Simulation summary

triclinic Br2 Cl1 P1 in #2 by r²SCAN+rVV10 → theoretical smallest valence-to-conduction band separation at the same k-point 3.17 eV
orthorhombic Cd1 Hf2 O6 Sr1 in #31 by G0W0@r²SCAN (with r²SCAN's spin-orbit coupling added) → theoretical lowest direct G₀W₀ quasiparticle gap including SOC 4.93 eV, theoretical direct QP gap minus fundamental QP gap (G_0W_0, SOC included) 0.00 eV
Cu2CrOsO6 in R3 by DFT (r2SCAN) → volume 10.0 Å³/atom
tetragonal Fe3 O4 in #141, transition: Curie by r²SCAN+U fit to orders, Monte Carlo → Curie point from a fit to magnetic orderings 313 K [experiment: Fe3 O4 (magnetite, Fd-3m): Curie temperature 578 °C]
hexagonal Ge3 Zn1 Zr5 in #193 by DFT (r2SCAN) → first-step H2 uptake by mass 0.20 %
cubic Li1 Pd2 Sc1 in #225 by DFT (PBE) → magnetic moment per atom 0.00 Bohr magnetons per atom
NaBiTi2O6 in R-3 by r²SCAN+rVV10 → bulk modulus B 62 GPa
tetragonal O5 Pr2 S2 Ti2 in #139 by hybrid DFT (HSE06) (remark: 4f levels left out) → theoretical bandgap 2.05 eV